Q: What does ωB97X-D3(BJ) give for gaseous ZnMe(CH2SiMe3)⁻ (doublet, anion of: methyl(trimethylsilylmethyl)zinc) (remark: more diffuse functions might bind the anion more; the ion is at best metastable)?
A: The ZPE is 4.659 eV.